Crystal  Symmetry  Method  Net magnetic moment [μB per atom]
RbNaMgCl4  P2_1/c  r2SCAN  0.00
Zr8Ir5Ag3Sn6Sb2  I-43m  HSEsol  0.00
GdBiFe2O6  R3  r2SCAN  0.70
Pb2Mn3Se3Br4  C2/m  r²SCAN+U+rVV10  0.00
BaS7  C2  r2SCAN  0.00
vulcanite CuTe  -  optB86b-vdW  0.00
TcN  F-43m  r²SCAN+rVV10  0.00
Hg2AsF6  P321  r²SCAN+rVV10  0.00
Ag3Ir7S12  C2/m  HSE06  0.00
rock-salt SrO  -  r2SCAN  0.00
Tl2PtSiS4  I4/mcm  r²SCAN+rVV10  0.00
NaMoO2  P-1  HSE06  0.00
BeRuNOF5  P-1  optB86b-vdW  0.00
AgSi2P3  Imm2  r²SCAN+rVV10  0.00
ordered K1.8Na0.2NiO2  I4  r²SCAN+U  0.00
Ba2CaBi2  Cmc2_1  r²SCAN+rVV10  0.00